Q: What does AMSET without the carriers' screening of phonons (r2SCAN's bands fitted to HSE06's, with spin-orbit coupling) give for BaSn3S4 in P2_1/c (temperature: 900, bands: hse06, carriers: holes, doping: 19)?
A: The AMSET hole drift mobility at T = 900 K is 3 cm2/V·s, the second-best-axis μp at 900 K computed with AMSET is 2 cm2/V·s, the POP share of the total hole scattering rate at 900 K (pure crystal) is 98 %, the intrinsic hole–polar-phonon scattering rate at 900 K is 519.7 per ps, the μh (p = 10¹⁹ cm⁻³, 900 K, AMSET) is 3 cm2/V·s and the p-type conductivity at p = 10¹⁹ cm⁻³ and 900 K (AMSET) is 5 S/cm.

Task: estimate the r2SCAN meta-GGA result for spinel cadmium aluminate.
Answer: cell volume per atom 10.5 Å^3/atom

Q: What does r2SCAN meta-GGA give for Ho2Fe3Al in R-3m?
A: The ΔHf is -0.17 eV/atom.

Q: What does r2SCAN+rVV10 give for BaMg2Se3 in Immm?
A: The G is 28 GPa and the elastic modulus is 71 GPa.

Task: estimate the perturbation theory (r2SCAN) result for KSnSb in P6_3mc.
Answer: high-frequency dielectric constant used as input to AMSET 9.9

Task: estimate the r2SCAN meta-GGA result for YBiO3 in R3c.
Answer: lattice contribution to the thermal conductivity along a at 300 K (Boltzmann transport, r2SCAN functional) 3.36 W/mK, r2SCAN lattice thermal conductivity κL in the b direction at 300 K from the phonon Boltzmann equation 3.36 W/mK, lattice thermal conductivity along the c axis at 300 K (BTE, r2SCAN) 3.45 W/mK, cutoff MFP giving half of the total lattice thermal conductivity at 300 K by the BTE with the r2SCAN meta-GGA 35.2 nm, average lattice thermal conductivity κL at 300 K without isotope scattering (Boltzmann transport equation, r2SCAN) 3.39 W/mK and four-phonon contribution to the total scattering rate of heat-carrying phonons at 300 K (BTE, r2SCAN) 13.0 %

Task: estimate the r2SCAN+rVV10, harmonic result for melilite-type Sr2ZnGe2OS6.
Answer: single-axis r.m.s. atomic displacement √⟨u²⟩ of Ge at T = 298 K (r2SCAN with van der Waals correction) 0.0877 angstrom

Q: What does r2SCAN meta-GGA give for Sc6Fe2Al in Immm?
A: The maximum local magnetic moment is 2.25 Bohr magnetons, the magnetization is 0.14 T, the absolute spin polarisation at the Fermi level is 9 % and the E(lowest non-FM order) − E(FM) is 10 meV per magnetic atom.

Task: estimate the r2SCAN meta-GGA result for CuRuO4 in Pnc2.
Answer: ΔHf -0.85 eV/atom

Experiment gives CdAl2Te4 (I-4) a density of 5.1 g/cm³ (defect chalcopyrite, structure uncertain).
Q: What does r2SCAN meta-GGA give for defect chalcopyrite CdAl2Te4?
A: The theoretical density is 4.85 g/cm^3, the energy above the convex hull of competing phases is -22 meV/atom and the atomisation energy per atom is 3.06 eV/atom.

Task: estimate the r2SCAN meta-GGA result for YAlCO in P6_3mc.
Answer: magnetic moment 0.00 μB per atom

Q: What does r2SCAN, of the electrons alone, at long wavelengths give for Li2ZnS2 in P3m1?
A: The Δn is 0.031 and the n is 2.178.